Calculated properties

## WO3 [P21/c], Ir on W's site
HSE06 hybrid DFT results
nearest-neighbor Ir-O distance (charge state 0): 1.78 angstrom
Ir displacement from the ideal lattice site, charge state 0: 0.18 angstrom
nearest-neighbor Ir-O distance (charge state -1): 1.77 angstrom
Ir displacement from the ideal lattice site, charge state -1: 0.19 angstrom
nearest-neighbor Ir-O distance (charge state -3): 1.93 angstrom
Ir displacement from the ideal lattice site, charge state -3: 0.20 angstrom